- InGaAl₄P₆ (space group C222), neutral Li interstitial, 24-atom host supercell, chemical potentials taken from the elemental phases: PET-OMat-S (machine-learned potential) formation energy -0.19 eV
- bulk Janus 3R-MoSSe: rev-vdW-DF2 volume per atom 19.2 Å3/atom